PtSe₂ (space group P6₃/mmc, no. 194) by PBE+D3(BJ) => E_form 0.02 eV/atom
GeSiN₂O (space group Cm, no. 8), +3% uniaxial strain parallel to [010] by HSE06@PBE => calculated E_g 4.69 eV